| crystal | symmetry | case | observed | functional | calculated E_g [eV] |
|---|---|---|---|---|---|
| Ba3NBi | P63/mmc | (10-10) surface, 6.7 Å film | - | AM05 | 0.76 |
| tetragonal Nb₃B₂(100) surface | #127 | 12.4-Å-thick slab | bulk Nb3B2 (P4/mbm): band gap = 0 eV (metallic, no gap) | DFT-PBE | 0.00 |
| ZnAl₂O₄ spinel | #227 | - | - | PBEsol+D3 | 3.92 |
| rhombohedral ordered CdHf₀.₅Zr₀.₅O₃ | #146 | - | - | HSE06@PBE | 4.09 |